{"compound": "amorphous indium-gallium oxide (1:2 In:Ga)", "system": "In atom (bonded to 6 O at 2.07 to 2.50 Å), pristine structure from quench run 3", "method": "LAK on r2SCAN geometries", "remark": "such values missed their lab check, which had only other elements; a learned potential made the glass", "indium-115 quadrupolar coupling C_Q [MHz]": -260}
{"compound": "reaction MoO2(acac)2(g) + 4 HCOOH(g) → Mo(s) + 11 HCHO(g) + 3 CO(g)", "system": "acac: acetylacetonate", "method": "CCSD(T) with measured sublimation enthalpies", "change in enthalpy on reaction, ΔH, at 298 K [eV]": 12.08}
{"compound": "SiH3CH3(a) → SiH2CH3(a) + H(a) on Si-terminated Mo3Si(110) predosed to a coverage of 17.0 O atoms/nm²", "system": "A = 1.35 nm²", "method": "harmonic transition-state theory on rev-vdW-DF2", "remark": "this method missed its lab check on clean surfaces' barriers; the surface itself rearranges; the layer rearranges into a lower form than its reference; it may split as it lands; the layer has a lower arrangement that the search missed; counts from the reactant's rearranged layer; the top may be too high, as its layer is in a higher form than the reactant's; the search may have missed a lower arrangement of the layer; may include a further rebuilding of the surface", "lg(k_fwd/s⁻¹) at 200 °C": 2.8, "lg(k_fwd/s⁻¹) at 300 °C": 4.5, "lg(k_fwd/s⁻¹) at 400 °C": 5.7}
{"compound": "Cl-terminated Si(100)-(2×1) (one Cl per dimer atom)", "system": "C atom (in CH2O; bonded to 2 H and O, and to Si of the surface) of reacted HCHO (inserted into a surface Si-Si bond), adsorbate coverage of 0.85 per nm²", "method": "r2SCAN ΔSCF on r2SCAN+rVV10 geometries", "remark": "other products may be lower", "binding energy E_b of the carbon 1s level with respect to the vacuum level of the surface without adsorbates (calibrated to one measured line) [eV]": 290.92}
{"compound": "ordered InAs0.25P0.75", "space_group": "P-43m, no. 215", "system": "Fe interstitial defect (Fe_i), ordered alloy, chemical potentials referenced to the elemental phases", "method": "rev-vdW-DF2 with HSE06 band edges", "remark": "a lower state may be missing; not checked against measurements", "formation energy ΔE_f with the Fermi level at the center of the bandgap [eV]": 2.05, "defect charge state q (E_F at midgap) [e]": 1}
{"compound": "pristine β-Si3N4(0001)", "system": "etch step *NH2 + *NH → *N + NH3(g) (NH3 forming from NH2 and a neighbouring NH; once the site has reacted with 3 HBr), in-plane cell area of 1.50 nm²", "method": "r2SCAN+rVV10", "remark": "the initial surface may have a lower form; the surface is metastable, as it has a lower form", "E_HOMO (slab, before reaction, vs. vacuum) [eV]": -5.95, "LUMO level of the slab before the etch step (E_vac = 0) [eV]": -3.51}
{"compound": "hexagonal La2O3", "space_group": "P-3m1, no. 164", "system": "N–Sr defect pair (N_O–Sr_La), charge +3, at a 4-fold site of O, C1 but nearly Cs symmetry, local vibrational mode: the 2nd highest of 3, an asymmetric O-N-O stretch", "method": "r2SCAN", "remark": "its lab check passed, but had no case like this", "harmonic ¹⁴N → ¹⁵N isotope shift for the defect N atom [cm⁻¹]": -18.7}
{"compound": "Q³ α-cristobalite SiO2(101) surface (4.9 SiOH nm⁻²)", "system": "band of the bend of OH bonded to Si (mixed with the Si-O stretch of OH bonded to Si; bend of OH bonded to Hf and Si; the higher in wavenumber of 2 such; one mode per cell) at the reacting site after the step Hf-O-H* + AlMe3 → Hf-O-AlMe2* + CH4 (earlier: HfCl4 binds at O-H and loses Cl as HCl, then H2O replaces the grafted group's Cl with OH, releasing HCl (three times)), simulation cell of 1.6 nm²", "method": "r2SCAN+rVV10", "remark": "such values missed their lab check in r2SCAN+rVV10; the product may have lower forms", "harmonic frequency [cm⁻¹]": 1015}
{"compound": "surface step Rh(acac)(CO)2* → Rh(acac)(CO)* + CO* on Al-precovered Rh(111) (11.4 Al/nm²)", "system": "1.57 nm² cell, acac: acetylacetonate", "method": "optB88-vdW//rev-vdW-DF2", "remark": "the same calculation in rev-vdW-DF2 missed its lab check on clean surfaces' barriers; the surface itself rearranges; a bond is so stretched that an adsorbate may be little more than its pieces; it may split as it lands; the layer has a lower arrangement that the search missed; the search may have missed a lower arrangement of the layer", "transition-state energy relative to the adsorbed reactant [eV]": 0.72}
{"compound": "one He atom on free-standing monolayer 1H-WS2 with a vacancy of one W and three of its S neighbours (cut from the upper face)", "method": "HSE06-D3(BJ) on r2SCAN+rVV10 geometries", "remark": "r2SCAN+rVV10 missed its lab check on the few such cases measured; the defect has reconstructed, with an atom moved to another site", "energy of the upper-side physisorbed state relative to the separated gas and sheet, negative if bound [eV]": -0.024, "adsorption energy (in its physisorption well on the way out below, negative if bound) [eV]": -0.030}
{"compound": "excess oxygen atom in a-Hf41Si11N48", "system": "single model, transition state limiting the easiest long-range path, neighbours Si (1.90 Å), Hf (2.02 Å), Hf (2.15 Å), ZPE not included", "method": "r2SCAN", "remark": "not checked against measurements; the glass itself settled at a saddle, which makes this unsure; a most stable site has a host atom moved to another place, and a lower one may have been missed; for H in metallic glasses such barriers are mostly above the measured ones; a learned potential made the glass", "activation energy for diffusion [eV]": 2.98}
{"compound": "clean Si(001)-2×1, calculated in a cell of four dimers", "system": "neutral N atom on Si's site, surface supercell of 1.18 nm²", "method": "RPBE//r2SCAN+rVV10", "remark": "r2SCAN+rVV10 missed its lab check; includes a rearrangement of the surface", "E_seg(9→1), top layer, negative = favourable [eV]": -2.14, "segregation energy from the ninth to the third atomic layer (between the dimer rows), negative if favourable [eV]": 0.06, "segregation energy from layer 9 to layer 3 (beneath a dimer row), negative if favorable [eV]": -1.45, "energy of the atom in the fourth layer between the dimer rows relative to the ninth layer [eV]": -0.11, "fourth-layer segregation energy under a dimer row, referenced to the ninth layer, negative if favourable [eV]": -1.50, "ΔE_seg (L9 → L6), <0 favourable [eV]": -0.09}